DFT results

formula; system; method; remark; result
AlH2Br* → AlH2* + Br* over the clean Al-terminated D023-ZrAl3(110) surface; -; optB88-vdW//rev-vdW-DF2; the same calculation in rev-vdW-DF2 missed its lab check; "barrier height from the adsorbed reactant to the transition state 0.23 eV; transition-state energy referenced to the vapor-phase reactant -1.92 eV"
hexagonal lanthanum(III) oxide; scandium substitutional on lanthanum, charge +1, spin 1/2, about Cs symmetry, nucleus: La with 7 O at 2.33 to 2.71 Å, 5.25 Å from the atom with the most spin, mean of 2 alike; PBEsol on HSE06 geometries; -; local spin population from Voronoi analysis 0.001 electrons